Calculated properties

LiBaPO4 (space group Cc), N substituting for O (site 2 of 4), 1 in 24 by r²SCAN+D3(BJ) → M_tot per cell 1 μB, maximum site-projected spin moment 0.545 μB
BaAsP2 (space group #2) by r²SCAN → E_f -0.80 eV atom⁻¹
TiRuO3 (space group #148), neutral vacant O site (Va_O), vs. pure elements, 40 atoms/cell by r²SCAN+D3(BJ)-ATM → energy of formation 4.13 eV
(100) InAu2Sb surface (space group #59), t_film = 8.8 Å by LDA → computed band gap E_g 0.00 eV
Ba3SiO (space group Pnma), (001) surface, 14.8 Å film by optB88-vdW (remark: doubtful: it includes the strain energy of another functional's geometry) → surface energy σ 0.77 J m-2
ScHf2B6 (space group #162), W replacing Hf (W_Hf), 1-in-12 replacement by PBEsol (remark: doubtful) → reflectivity R(λ = 589 nm) 47.95 %, k (589 nm) 2.443
Ir5Rh3 (space group #65), Ag replacing Rh (Ag_Rh) (next to 10 Ir and 2 Rh), 1-in-12 replacement by HSE06 → density of states within about 0.4 eV of the Fermi energy 0.813 states/eV per atom
ordered Ge0.5Si5.5C (space group #160), O replacing C (O_C) (site 1 of 2), 1-in-6 replacement by r²SCAN → substitutional energy -4.21 eV